compound & symmetry & case & method & remark & γ_surf [J/m2] \\
\hline
Li7AlNb2O10 (001) & P-1 & - & r²SCAN & may be polar & 1.22 \\
NaCaGd2AlTiO8 & P-421m & (001) surface & r²SCAN & - & 0.46 \\
Fe2Co & I4/mmm & (116) surface & r²SCAN & - & 2.88 \\
BiIn2O2F5 (101) & Pnma & - & r2SCAN+rVV10 & - & 1.00 \\